Q: What does r2SCAN meta-GGA give for clinopyroxene NaGe2VO6?
A: The max. atomic moment is 1.50 μB, the volume magnetization μ0M is 0.00 T and the energy by which FM order is favored over the best competing order is -6 meV per magnetic atom.

Q: What does r2SCAN meta-GGA give for Na4Mn4P3N (No. 59)?
A: The max. atomic moment is 3.41 μB, the volume magnetization μ0M is 0.00 T and the energy by which FM order is favored over the best competing order is -590 meV per magnetic atom.

Task: estimate the r2SCAN meta-GGA result for Sr3CrRh2O9 (No. 123) (remark: the magnetic order is undecided).
Answer: max. atomic moment 1.69 μB, volume magnetization μ0M 0.03 T, magnitude of the spin polarisation P at the Fermi energy 87 % and energy by which FM order is favored over the best competing order -24 meV per magnetic atom

Q: What does r2SCAN meta-GGA give for CuFe2CrS5 (No. 14)?
A: The max. atomic moment is 3.30 μB, the volume magnetization μ0M is 0.00 T and the energy by which FM order is favored over the best competing order is -239 meV per magnetic atom.

Q: What does r2SCAN meta-GGA give for Li2Mn3O4 (No. 166)?
A: The max. atomic moment is 4.19 μB, the volume magnetization μ0M is 0.00 T and the energy by which FM order is favored over the best competing order is -84.8 meV per magnetic atom.

Task: estimate the r2SCAN meta-GGA result for Rb2AuSn (No. 63).
Answer: max. atomic moment 0.04 μB, volume magnetization μ0M 0.01 T and magnitude of the spin polarisation P at the Fermi energy 11 %

Q: What does r2SCAN meta-GGA give for YScCu2Zn (No. 136)?
A: The max. atomic moment is 0.05 μB, the volume magnetization μ0M is 0.03 T, the magnitude of the spin polarisation P at the Fermi energy is 0.0 % and the energy by which FM order is favored over the best competing order is 1 meV per magnetic atom.

Q: What does r2SCAN+rVV10 give for Li6RhBr8 (No. 139) (remark: the magnetic order is undecided)?
A: The max. atomic moment is 0.75 μB, the volume magnetization μ0M is 0.04 T and the energy by which FM order is favored over the best competing order is 0.0 meV per magnetic atom.

Q: What does r2SCAN meta-GGA give for Mn2Fe3Co (No. 99)?
A: The max. atomic moment is 3.25 μB, the volume magnetization μ0M is 0.00 T, the magnitude of the spin polarisation P at the Fermi energy is 0.0 % and the energy by which FM order is favored over the best competing order is -86 meV per magnetic atom.

Q: What does GGA-PBE give for KMn4Sb2As (P4/mmm)?
A: The max. atomic moment is 3.47 μB, the volume magnetization μ0M is 0.00 T, the magnitude of the spin polarisation P at the Fermi energy is 0.0 % and the energy by which FM order is favored over the best competing order is -87 meV per magnetic atom.

Q: What does r2SCAN meta-GGA give for KCr5S8 (No. 12)?
A: The max. atomic moment is 2.73 μB, the volume magnetization μ0M is 0.00 T and the energy by which FM order is favored over the best competing order is -12 meV per magnetic atom.

Q: What does r2SCAN meta-GGA give for Fe2Se3 (No. 12)?
A: The max. atomic moment is 3.21 μB, the volume magnetization μ0M is 0.00 T and the energy by which FM order is favored over the best competing order is -412 meV per magnetic atom.